First-principles data

Within WC, a F dopant on a N site (next to 3 Hf, 2 Ti and 1 Zr) in Ti2ZrHf5N4 (space group P1, triclinic) (1 of 12 replaced) (remark: doubtful: it includes the strain energy of another functional's geometry) is found to have a ΔE_sub of 1.19 eV.

Within hybrid DFT (HSE06), Ga3Mg(1 1 1) surface (space group Pm-3m, cubic) (thickness t = 11.9 Å) is found to have an average DOS within approximately ±0.2 eV of the Fermi level of 0.300 states/eV per atom.

Within DFT (r2SCAN), the (010) surface of Mg5Rh6Te (space group Cmmm) (6.6 Å film) is found to have an average DOS within approximately ±0.2 eV of the Fermi level of 0.547 states/eV per atom.

Sc2Y2Sb3Te (space group Cmmm, orthorhombic) was studied in hybrid DFT (HSE06) (remark: doubtful: it includes the strain energy of another functional's geometry), where its formation energy from the elements equals -1.30 eV per atom.

The (11-20) surface of UAuSn (space group P63/mmc) (5.0 Å film) was studied in DFT-PBEsol, where its net spin moment equals 1.02 μ_B/atom.

A Re dopant on an Al site (site 2 of 3) in Al5W (space group P6322, hexagonal) (10% Re doping) was studied in DFT (LDA), where its average DOS within approximately ±0.4 eV of the Fermi level equals 0.371 states/eV per atom.

Na substituting for Ga in InGaZnO4 (space group R3m) (1 in 4) was studied in r²SCAN+D3(BJ), where its M_tot per cell equals 2 μ_B and its maximum local spin moment equals 0.266 μ_B.

Within evGW0@r²SCAN, AlGaInScO6 (space group R3, rhombohedral) is found to have a calculated band gap E_g of 4.80 eV.

Within BLYP, Sr substituting for Ba in LiBa2RuO6 (space group Fm-3m) (1 in 8) (remark: doubtful: it includes the strain energy of another functional's geometry) is found to have a ΔE_sub of 0.08 eV.

The (010) surface of TiCo (space group Pnma) (10.2 Å film) was studied in DFT-PBEsol (remark: doubtful: this method may have relaxed the cell to another structure than the given one), where its workfunction equals 4.49 eV.

A Ga dopant on an In site in InCu2BaS4 (space group I-42m, tetragonal) (1 of 4 replaced) was studied in BEEF-vdW (remark: doubtful: it includes the strain energy of another functional's geometry), where its ΔE_sub equals -0.40 eV.

A neutral In antisite on the As site in In3P2As (space group Pmm2, orthorhombic) (24 atoms/cell) was studied in HSE03 (remark: doubtful: the moment doesn't fit the electron count, so bands are partly filled on this k-mesh), where its calculated E_LUMO − E_HOMO equals 0.000 eV, its M_tot per cell equals 0.999 μ_B and its maximum local spin moment equals 0.159 μ_B.